With DFT (LDA), we obtain for BaS (P6_3/mmc, No. 194) (initial structure: wurtzite) a lowest optical phonon at the zone centre (negative if imaginary) of 60.91 cm⁻¹, a mean electronic relative permittivity of 4.075, a long-wavelength refractive index (mean over directions) of 2.019 and a birefringence (extraordinary less ordinary index) of 0.128. When BaS (B1, rock salt, Fm-3m) is measured, the refractive index is 2.155 (at 589 nm). When BaS (rock-salt, Fm-3m) is measured, the electronic permittivity is 4.5.
Calculations on Ba2CrSbO6 (Fm-3m) with PBE+U yield a formation energy of -2.6 eV per atom.
With Stillinger-Weber (force field), we obtain for Cd3HgTe4 (Cm) (+1% biaxial strain in the (100) plane) a volume of 34 Å³ per atom.
With rev-vdW-DF2, we obtain for O3SrZr (Imma, No. 74) a theoretical smallest direct gap of 3.654 eV.
Calculations on AlGa2InO6 (Cm, No. 8) with PBEsol+D3(BJ) yield a mean electron effective mass of 0.24 electron masses.
Calculations on ordered GaP0.5As0.5 (P-4m2, No. 115) (+0.75% [110]/[001] shear strain) with DFT-PBE (remark: doubtful) yield a mean electronic relative permittivity of 12.81 and a long-wavelength refractive index (mean over directions) of 3.579.
Calculations on O8Si3Ti (C2/m, No. 12) with DFT (LDA) yield a hole mass (harmonic mean over directions) of 1.534 m_e.
With CHGNet 0.3.0 (machine-learned potential), we obtain for PtAg3 (Pm-3m) (remark: without LO-TO splitting) a highest zone-center phonon frequency of 161 cm⁻¹.
Calculations on Nb5Ta (P2/m, No. 10) with PW91 yield a density of states within about 0.2 eV of the Fermi level of 1.485 states/eV per atom.
With DFT-PBE, we obtain for ordered Hf0.75Zr0.25N (Cmmm, No. 65) a longest distance from N to its first shell of neighbours of 2.309 Å.
Calculations on ordered W0.5Mo0.5Te2 (P-6m2, No. 187) (+2.4% [1-100]/[0001] shear strain) with rev-vdW-DF2 (remark: doubtful) yield a hole mass (harmonic mean over directions) of 1.424 m_e.
Calculations on HfPtSe3Te (P3m1) (-2% biaxial strain in the (0001) plane) with PBE+D3(BJ) yield a volume of 23 Å³ per atom.
Calculations on N3Ta2Zr (P-3m1, No. 164) with DFT-PBE yield a density of states within about 0.2 eV of the Fermi level of 0.381 states/eV per atom.
With DFT-r2SCAN, we obtain for YLaSi2O7 (C2) (on the lattice of YLuSi2O7) a theoretical band gap of 5.6 eV.
With PBEsol0, we obtain for CdHg4SeTe4 (R3m, No. 160) (at the lattice parameters of Hg4ZnSeTe4) a theoretical smallest direct gap of 0.539 eV.
With DFT-r2SCAN, we obtain for ordered Ge0.25Si1.75C (P3m1, No. 156) (remark: doubtful: it includes the strain energy of another functional's geometry) a formation energy of 0.2 eV per atom.